Computed values

crystal & symmetry & method & remark & result \\
\hline
RhPtCu6 & P4/mmm & r2SCAN meta-GGA & - & C$_{11}$ 220 GPa; C$_{12}$ 176 GPa; C$_{13}$ 173 GPa; C$_{33}$ 219 GPa; C$_{44}$ 88.8 GPa; C$_{66}$ 90.3 GPa \\
Cu$_3$Ga$_2$(SeO$_3$)$_6$ & P2$_1$/c, #14 & r2SCAN meta-GGA & - & C$_{44}$ 44.1 GPa; C$_{55}$ 28.1 GPa; C$_{66}$ 29.6 GPa; C$_{15}$ -3.3 GPa; C$_{25}$ 6.2 GPa; C$_{35}$ -7.4 GPa \\
herderite (CaBe(PO$_4$)F) & - & r2SCAN meta-GGA & - & C$_{46}$ -3.9 GPa \\
Hf$_2$Zr$_2$N$_3$ & C2/m, #12 & r2SCAN meta-GGA & - & C$_{44}$ 130 GPa; C$_{55}$ 103 GPa; C$_{66}$ 129 GPa; C$_{15}$ 33.6 GPa; C$_{25}$ 3.6 GPa; C$_{35}$ -1.1 GPa \\
La$_2$InBi & Cmcm, #63 & r²SCAN+rVV10 & - & C$_{44}$ 16.9 GPa; C$_{55}$ 55.4 GPa; C$_{66}$ 18.1 GPa \\
ScCoCu & Imma & r2SCAN meta-GGA & - & C$_{11}$ 194 GPa; C$_{12}$ 84.9 GPa; C$_{13}$ 107 GPa; C$_{22}$ 249 GPa; C$_{23}$ 74.1 GPa; C$_{33}$ 168 GPa \\
RhInBi & F$\bar{4}$3m, #216 & r2SCAN meta-GGA & - & C$_{11}$ 146 GPa; C$_{12}$ 75.9 GPa; C$_{44}$ 25.2 GPa \\
ScHfIrZn & F-43m & r2SCAN meta-GGA & - & C$_{11}$ 215 GPa; C$_{12}$ 118 GPa; C$_{44}$ 72.6 GPa \\
FeV2O4 & I41/a & r²SCAN+U & - & C$_{16}$ -1.6 GPa \\
RhPtSn$_2$ & Pmc2$_1$, #26 & r2SCAN meta-GGA & - & C$_{44}$ 79.5 GPa; C$_{55}$ 90.8 GPa; C$_{66}$ 48.5 GPa \\
Ti3Te & I-4 & r2SCAN meta-GGA & - & C$_{16}$ 3.1 GPa \\
Ca2Bi2Se5 & P-3m1 & r²SCAN+rVV10 & - & C$_{11}$ 89.0 GPa; C$_{12}$ 24.4 GPa; C$_{13}$ 22.4 GPa; C$_{33}$ 46.7 GPa; C$_{44}$ 23.3 GPa; C$_{14}$ -9.8 GPa \\
Y$_2$Bi$_4$S$_9$ & P$\bar{3}$c1, #165 & r²SCAN+rVV10 & - & C$_{11}$ 98.5 GPa; C$_{12}$ 61.0 GPa; C$_{13}$ 56.2 GPa; C$_{33}$ 82.9 GPa; C$_{44}$ 26.3 GPa; C$_{14}$ -3.7 GPa \\
LaBi$_3$Ti$_3$O$_{12}$ & Pc, #7 & r2SCAN meta-GGA & - & C$_{44}$ 61.0 GPa; C$_{55}$ 57.4 GPa; C$_{66}$ 66.0 GPa; C$_{15}$ -7.5 GPa; C$_{25}$ 6.6 GPa; C$_{35}$ -4.6 GPa \\
SrRh$_{12}$B$_6$ & R$\bar{3}$m, #166 & r2SCAN meta-GGA & - & C$_{11}$ 331 GPa; C$_{12}$ 181 GPa; C$_{13}$ 153 GPa; C$_{33}$ 370 GPa; C$_{44}$ 96.9 GPa; C$_{14}$ -22.8 GPa \\
ordered In$_{0.5}$Al$_{0.5}$PSe$_4$ & P222, #16 & r²SCAN+rVV10 & elastically unstable & C$_{44}$ 2.1 GPa; C$_{55}$ 8.4 GPa; C$_{66}$ -0.8 GPa \\
HfTi$_2$NiCu$_2$Al$_3$ & Amm2, #38 & r2SCAN meta-GGA & - & C$_{11}$ 202 GPa; C$_{12}$ 113 GPa; C$_{13}$ 112 GPa; C$_{22}$ 237 GPa; C$_{23}$ 88.8 GPa; C$_{33}$ 229 GPa \\
IrPt3B2 & C2/m & r2SCAN meta-GGA & - & C$_{11}$ 315 GPa; C$_{12}$ 275 GPa; C$_{13}$ 183 GPa; C$_{22}$ 297 GPa; C$_{23}$ 173 GPa; C$_{33}$ 451 GPa \\
YScRh$_2$ & Fm$\bar{3}$m, #225 & r2SCAN meta-GGA & - & C$_{11}$ 188 GPa; C$_{12}$ 103 GPa; C$_{44}$ 41.6 GPa \\
Ba2Rh5B4 & Fmmm & r2SCAN meta-GGA & - & C$_{11}$ 310 GPa; C$_{12}$ 81.4 GPa; C$_{13}$ 83.4 GPa; C$_{22}$ 208 GPa; C$_{23}$ 97.8 GPa; C$_{33}$ 314 GPa \\
Sc$_6$FeAg$_2$ & Amm2, #38 & r2SCAN meta-GGA & elastically unstable & C$_{44}$ -1.7 GPa; C$_{55}$ 30.7 GPa; C$_{66}$ 30.3 GPa \\
MgTiF$_6$ & R$\bar{3}$, #148 & r2SCAN meta-GGA & - & C$_{11}$ 53.3 GPa; C$_{12}$ -28.5 GPa; C$_{13}$ 14.3 GPa; C$_{33}$ 85.6 GPa; C$_{44}$ 41.7 GPa; C$_{14}$ -19.2 GPa \\
ZrTi$_4$N & C2/c, #15 & r2SCAN meta-GGA & - & C$_{46}$ -2.9 GPa \\
W$_3$Mn$_3$C & Fd$\bar{3}$m, #227 & r2SCAN meta-GGA & - & C$_{11}$ 410 GPa; C$_{12}$ 104 GPa; C$_{44}$ 137 GPa \\
CsMn(SCN)$_3$ & P2$_1$/c, #14 & r2SCAN meta-GGA & - & C$_{46}$ 1.1 GPa \\
Y2ZnSi3 & Imm2 & r2SCAN meta-GGA & - & C$_{44}$ 72.8 GPa; C$_{55}$ 69.6 GPa; C$_{66}$ 67.9 GPa \\
CsMnF$_4$·2H$_2$O & C2/c, #15 & r²SCAN+U & - & C$_{46}$ 3.0 GPa \\
C$_{10}$H$_8$MnN$_{14}$ & P$\bar{1}$, #2 & r²SCAN+rVV10 & - & C$_{11}$ 26.9 GPa; C$_{12}$ 9.5 GPa; C$_{13}$ 13.4 GPa; C$_{22}$ 26.4 GPa; C$_{23}$ 8.8 GPa; C$_{33}$ 24.6 GPa \\
C$_9$H$_{11}$MnN$_9$O$_2$ & C2/c, #15 & r²SCAN+rVV10 & - & C$_{11}$ 36.1 GPa; C$_{12}$ 10.9 GPa; C$_{13}$ 4.7 GPa; C$_{22}$ 45.5 GPa; C$_{23}$ 6.4 GPa; C$_{33}$ 33.9 GPa \\
ZrMn$_3$ & R$\bar{3}$m, #166 & r2SCAN meta-GGA & - & C$_{11}$ 176 GPa; C$_{12}$ 24.9 GPa; C$_{13}$ 34.5 GPa; C$_{33}$ 181 GPa; C$_{44}$ 63.2 GPa; C$_{14}$ 2.7 GPa \\
C$_{12}$H$_{16}$N$_6$O$_{10}$ & P$\bar{1}$, #2 & r²SCAN+rVV10 & - & C$_{45}$ 1.4 GPa; C$_{46}$ 1.1 GPa; C$_{56}$ 0.8 GPa \\
Cu3GeSe3S & Cm & r2SCAN meta-GGA & - & C$_{46}$ -0.2 GPa \\